Crystal & Case & Theory & Remark & ⁷¹Ga quadrupole coupling C_Q (eQV_zz/h) [MHz] \\
\hline
low-density amorphous InGaZnO4 (5.53 g/cm³) & Ga atom (bonded to 5 O; 3.26 Å from the defect) at an O vacancy (charge +2; the missing O was bonded to 3 In and 1 Ga; nearest metals Ga at 2.1 Å, In at 2.3 Å, In at 2.6 Å, In at 2.6 Å and Ga at 3.3 Å) & HSE06 on r2SCAN geometries & such values missed their lab check; a learned potential made the glass; includes a lasting rearrangement of the glass; the sign means little, as η is near 1 & 11.3 \\